Calculated properties

[r²SCAN] cubic NNi₄, ε_biax = -1.2% in the (001) plane (remark: doubtful: the cells may be in different spin or electronic states, so their differences needn't come from the stated change): magnetic moment per atom = 0.37 μ_B/atom